First-principles data

Task: estimate the DFT-PBEsol result for TaCrN (P4/nmm) (in the ZrCrN lattice) (remark: without LO-TO splitting).
Answer: top zone-centre optical mode 564 cm⁻¹

Task: estimate the DD-r2SCANH result for Rb2CaMgSb2 (P-4m2).
Answer: computed Eg^dir 2.365 eV

Q: What does CHGNet 0.3.0+D3(BJ) (machine-learned potential) give for γ-CsPbI3 (Pnma) (-2.4% uniaxial strain along [100])?
A: The lowest optical-branch frequency at the BZ center (negative for an imaginary mode) is 13.46 cm⁻¹.

Q: What does DFT (LDA) give for In3AlP3Sb (Pmm2) (under biaxial strain of +3% in the (100) plane, other dimensions fixed)?
A: The computed VBM–CBM gap is 0.0 eV.